Computed values

[r2SCAN+U] CaMg14FeO16 (calcium magnesium iron oxide) (space group #47): E_form = -2.92 eV per atom
[r²SCAN] CaV2O6 (calcium vanadium oxide) (space group #12): static εr = 11.3 [experiment: static permittivity 10.2 (monoclinic, ceramic, microwave frequency, 95.5% dense)]
[GGA-PBEsol] ScRu2B3 (scandium ruthenium boride) (space group #63): E_form = -0.66 eV per atom
[r²SCAN] orthorhombic perovskite CaHfO3: lattice thermal conductivity along the most conductive direction at 300 K (BTE, r2SCAN) = 5.24 W/(m K)
[DD-r2SCANH with spin-orbit coupling] In2TiO5 (indium titanium oxide) (space group #62): theoretical band gap = 4.44 eV
[r²SCAN] Li6TlPb3 intermetallic (space group #11): mean atomic volume = 20.8 Å3/atom
[r2SCAN+rVV10] RbCaCl3 (rubidium calcium chloride) (space group #167): net magnetic moment μ = 0.00 μB per atom
[Boltzmann equation in r2SCAN+rVV10, with Se's mass set to 32.1] BiGa2Se4 (space group P4/nnc), temperature: 300, mass of: Se, mass: 32.1: orientation-averaged phonon thermal conductivity at 300 K from the Boltzmann transport equation using r²SCAN and a modified mass for one element = 3.72 W/(m K), phonon thermal conductivity κph in the highest-κ direction at 300 K, from the Boltzmann equation with r2SCAN and a modified mass for one element = 5.75 W/(m K), lowest directional κL at 300 K (r2SCAN, phonon BTE, mass of one element altered) = 2.70 W/(m K), ratio of maximum to minimum directional lattice thermal conductivity at 300 K from the Boltzmann transport equation with r2SCAN and an altered atomic mass for one element = 2.13, orientationally averaged lattice thermal conductivity κl at 300 K with monoisotopic elements and mass substitution on one species (Peierls–Boltzmann equation, r2SCAN) = 3.83 W/(m K), mean relative phonon linewidth at 300 K (BTE, r2SCAN, one element's mass changed) = 1.53 %
[r²SCAN] SrMg2P2 (space group P-3m1): mass per unit volume = 2.84 g/cm^3, energy above the lowest-energy combination of other phases = -126 meV/atom, energy of cohesion = 3.56 eV per atom
[r²SCAN] Ag2HgSnTe4 (silver mercury tin telluride) (space group #82), (123) surface: surface energy γ = 0.30 J/m^2
[r²SCAN] Fe2Ge (iron germanide) (space group #189), (11-21) surface: surface energy γ = 1.20 J/m^2
[r²SCAN] Zr3N2 (zirconium nitride) (space group #167), (01-12) surface: surface energy γ = 2.00 J/m^2
[r2SCAN+rVV10] Sc10In3Te3 (space group P-62m): largest atomic magnetic moment = 0.23 μ_B, magnetization = 0.00 T, Fermi-level spin polarization magnitude = 0.00 %, min(E_non-FM) − EFM = -5 meV per magnetic atom
[r²SCAN] Cr2SiO4 (space group #70): phonon mean free path at 50% cumulative lattice thermal conductivity at 300 K (BTE, r2SCAN) = 59.3 nm, 4-phonon to total scattering rate ratio for heat-carrying modes (phonon BTE, r2SCAN, 300 K) = 9.6 %
[the bands' velocities (r2SCAN, with PBEsol's spin-orbit correction)] Hf2SnP (hafnium tin phosphide) (space group #194): plasma energy ħω_p (r2SCAN) = 4.11 eV
[r2SCAN+rVV10] SrNdGaO4 (strontium neodymium gallium oxide) (space group #107), (001) surface (remark: may be polar): surface energy γ = 1.39 J/m^2
[r2SCAN+rVV10] Al4SiC4 (space group P63mc): mass per unit volume = 3.04 g/cm^3, energy above the lowest-energy combination of other phases = 51 meV/atom, energy of cohesion = 5.82 eV per atom [experiment: density 3.03 g/cm³ (hexagonal)]
[HSE] pyrochlore La2Sn2O7: κph(300 K) along a from HSE06 Boltzmann transport calculations = 6.54 W/(m K), κL along b at 300 K (BTE, HSE06) = 6.54 W/(m K), lattice thermal conductivity along the c axis at 300 K (BTE, HSE06) = 6.54 W/(m K), mean free path above which phonons carry half of the heat at 300 K (Boltzmann transport, HSE06) = 113.3 nm, average isotopically pure lattice thermal conductivity at 300 K (BTE, HSE06) = 6.58 W/(m K), 4-phonon scattering normalised by total scattering for heat-transporting modes at 300 K (phonon Boltzmann equation, HSE06 hybrid DFT) = 5.9 %
[r2SCANh, of the electrons alone, at long wavelengths] Cs2HgSiTe4 (space group #121): birefringence = 0.424, index of refraction = 2.377
[GGA-PBEsol] Ti6AuIn intermetallic (space group #200): mass per unit volume = 7.48 g/cm^3, energy above the lowest-energy combination of other phases = 0 meV/atom, Fermi-level density of states = 1.07 per eV per atom
[r2SCAN, intrinsic part, bands filled at 300 K] YZr3Ir2 intermetallic (space group #26): r²SCAN intrinsic SHC for a spin current polarized along its flow direction = 323 ħ/e S/cm, spin Hall conductivity σSH from the r2SCAN meta-GGA = 21 ħ/e S/cm
[r2SCAN+rVV10] TlAsO2 (space group #9): mass per unit volume = 7.05 g/cm^3, energy above the lowest-energy combination of other phases = -11 meV/atom, energy of cohesion = 3.95 eV per atom
[Boltzmann equation in r2SCAN+rVV10, with Li's mass set to 107.9] chalcopyrite LiAlTe2, temperature: 300, mass of: Li, mass: 107.9: off-diagonal share of the phonon thermal conductivity at 300 K from r2SCAN Boltzmann transport with one atomic species assigned a different mass = 2.79 %, four-phonon contribution to the total scattering rate of heat-carrying phonons at 300 K with one element's mass modified (BTE, r2SCAN) = 13.3 %, phonon mean free path at 50% cumulative lattice thermal conductivity at 300 K (BTE, r2SCAN, one element's mass changed) = 101.0 nm, lattice thermal conductivity along the a axis at 300 K from the Boltzmann transport equation in r2SCAN with the atomic mass of one element changed = 2.65 W/(m K), b-axis lattice thermal conductivity at 300 K (BTE, r2SCAN) with the atomic mass of one element changed = 2.65 W/(m K), κL along c at 300 K (r2SCAN BTE, mass of one atomic species changed) = 3.03 W/(m K)
[r²SCAN] Ca2TiRuO6 (calcium titanium ruthenium oxide) (space group #14): E_form = -2.76 eV per atom